Calculated properties

Ti₂SnGeO₈ in P-1 / MACE-MPA-0 (machine-learned potential) / elastic Debye temperature: 661.6 K
InGa₂AlO₆ in R3 / DFT (PBEsol) / elastic Debye temperature: 598.8 K
tetralithium orthosilicate in Cmcm / MACE-MPA-0 (machine-learned potential) / elastic Debye temperature: 750.4 K
La₂MgZn in P4/mmm / PET-MAD-S 1.6 (machine-learned potential) / elastic Debye temperature: 178.4 K
Mg₃ZnSi₄O₁₂ in C2 / rigid-ion Morse (force field) / elastic Debye temperature: 615.4 K
TiAg₃ in Imm2 / PET-MAD-S 1.6 (machine-learned potential) / elastic Debye temperature: 242.4 K
Hf₂Ge₃SiN₈ in Pm / PET-MAD-S 1.6 (machine-learned potential) / elastic Debye temperature: 312.9 K
InWO₃ in Pm-3m / PET-MAD-S 1.6 (machine-learned potential) / elastic Debye temperature: 467.8 K